Q: What does optB86b-vdW on r²SCAN geometries give for Sc replacing Ti (Sc_Ti) in Ti2AlN (#194) (remark: not checked against measurements)?
A: The Sc impurity formation energy, referenced to bulk Sc and bulk Ti is 0.25 eV.

Q: What does B2GP-PLYP-D3(BJ)//ωB97X-D3(BJ) give for the gas-phase dissociative ionization e⁻ + SbH2(NHtBu) → SbH2⁺ + NHtBu + 2 e⁻ (remark: not checked against measurements)?
A: The reaction threshold energy from thermochemistry at 0 K is 10.96 eV.

Task: estimate the LDA result for HfO2 in the tetragonal P42/nmc phase with 3.12% strontium and 6.25% tantalum substitution on the cation sublattice (zero pressure, one Hf29Ta2SrO64 SQS) (remark: not checked against measurements; the tetragonal cell is distorted, and is tetragonal only on average).
Answer: one third of the trace of the optical dielectric tensor 5.24

Q: What does LAK on r²SCAN geometries give for a Ga atom (bonded to 4 O; 2.94 Å from the defect) at interstitial H (charge -1; as H on metal; nearest metals Zn at 1.6 Å, Zn at 1.8 Å, Zn at 2.6 Å, Ga at 2.9 Å and Ga at 3.4 Å) in amorphous 1:3:6 indium-gallium-zinc oxide (remark: such values missed their lab check; a learned potential made the glass; usually not the lowest form at this charge; includes a lasting rearrangement of the glass; the sign means little, as η is near 1)?
A: The C_Q(⁷¹Ga) is 15.2 MHz.

Q: What does r²SCAN+rVV10 give for the short-circuited Pt/o-Hf0.5Zr0.5O2/Pt heterostructure (polar Pca2_1 phase, all layers (111)-oriented) (6 cation planes thick, ordered alloy, fcc Pt strained to fit the film, abrupt single-domain model, polarization counted from cubic fluorite, with 1 O added for each outermost cation at its top interface, polarized toward the top interface, planes counted from the interface that the polarization points away from) (remark: not checked against measurements; an electrode reconstructed)?
A: The local density of states at the Fermi energy in cation plane 1 is 0.026 per eV per cation, the local density of states at the Fermi energy in cation plane 2 is 0.0017 per eV per cation, the local density of states at the Fermi energy in cation plane 3 is 9.4e-05 per eV per cation, the local density of states at the Fermi energy in cation plane 4 is 5.9e-05 per eV per cation, the local density of states at the Fermi energy in cation plane 5 is 0.00093 per eV per cation and the local density of states at the Fermi energy in cation plane 6 is 0.016 per eV per cation.

Q: What does r²SCAN+rVV10 give for the band of the Hf-O stretch of O bonded to Hf and Mo (mixed with the antisymmetric Hf-O stretch of O bonded to three Hf and Mo; the higher in wavenumber of 2 such; 2 modes per cell) at the reacting site after the step O-H* + O-MoO2Cl* → (O)2MoO2* + HCl (earlier: MoO2Cl2 binds at O-H and loses Cl as HCl) on (-111) facet of monoclinic HfO2 hydroxylated to 2.3 terminal and 2.3 bridging OH sites per nm² (supercell cross-section 1.3 nm²) (remark: not checked against measurements; other bonds also changed, which the equation doesn't show; the product may have lower forms; less sure, as it couples to atoms that were held)?
A: The surface-normal component of the infrared intensity per cell is 19 km/mol.

Task: estimate the HSE06-D3(BJ)//r²SCAN+rVV10 with a CCSD(T) cluster correction result for the reaction SnH3* + H* → SnH2* + H2(g) (elimination from an adsorbed fragment; the group's H leaves with the other site's H) at the two atoms of one dimer (Ge-SnH3 and Ge-H) on otherwise H-passivated Si(001)-(2 × 1) surface (slab area 2.36 nm² per cell) (remark: not checked against measurements; the path ends above the lowest product, and the step's own rise may be far lower; the path's product lies well above the lowest).
Answer: overall barrier E_b (biggest climb from any state to a downstream state, up to and including desorption) 1.88 eV

Task: estimate the r²SCAN on r²SCAN+rVV10 geometries result for the reaction Ge-Se + NH3 → Ge-NH2 + H-Se of one molecule with one Ge-Se bond in GeSe with an amorphous structure (one typical 2.4 Å bond, attacked Ge coordination: 2 Se + 2 Ge, leaving Se coordination: 2 Ge, angle at leaving Se: 96°) (remark: barely checked against measurements; a learned potential made the glass; probably about 0.2 eV too low, to judge by coupled cluster on molecules; the highest of 2 saddles; the attacked bond doesn't fully break).
Answer: transition-state energy relative to the gas-phase molecule and pristine glass 1.97 eV

Task: estimate the HSE06-D3(BJ) on r²SCAN+rVV10 geometries result for a bilayer of GaSe-type Ga2SSe (S-Ga-Ga-Se from the bottom) midway between AbbA BccB and AbbA CaaC stacking (site letters run upward through the stack, cations lowercase and anions uppercase) (remark: not checked against measurements; sensitive to the layer spacing, which this method didn't relax).
Answer: E − E(AbbA BccB) 20.34 meV per unit cell

Q: What does r²SCAN + one-dimensional multiphonon theory with HSE06 coupling give for Ta replacing Al (Ta_Al) in sapphire (Al2O3) (spin magnetic moments of 0 and 1 μB in charge states +2 and +1, respectively) (remark: from an extrapolated curve; other routes probably dominate; depends on where the coupling is taken; such values missed their lab check badly, and real capture can be far faster)?
A: The σ_n (direct multiphonon, 300 K, q = +2) is 1.6e-21 cm².

Task: estimate the LC-ωPBE-D3(BJ)/SMD//B3LYP-D4 result for the wet-etch reaction in which aqueous NH2O⁻ breaks the Ge-Ge bond of germanium modeled as a GeH(OH)2-GeH3 cluster (explicit solvation by 3 further H2O, 1 mol dm⁻³ etchant, by an associative mechanism) (remark: this method missed its lab check; the change with temperature is unreliable; ωB97M-V's barriers for Ge and SiGe are far above those from measured etch rates).
Answer: log10(k_Eyring/s⁻¹) per bond at 80 °C with 1 mol/L etchant -1.4

Q: What does r2SCAN give for an O atom (bonded to 2 Ga and 1 Zn; 3.76 Å from the defect) at interstitial H (charge +1; as a hydroxyl; nearest metals Ga at 2.5 Å, Ga at 2.6 Å, Ga at 2.7 Å, Zn at 2.9 Å and Ga at 2.9 Å) in a-GaZnO (Ga:Zn = 2:1) (remark: such values missed their lab check; a learned potential made the glass; includes a lasting rearrangement of the glass)?
A: The ¹⁷O quadrupole coupling constant (C_Q) is 5.29 MHz and the η (EFG) is 0.48.